{"formula": "hexagonal Y2NF2Br", "sg": "P-6m2", "case": "at 4.5 gigapascals", "xc": "PET-OMAD-S (machine-learned potential)", "volume per atom [Å³ per atom]": 16.5}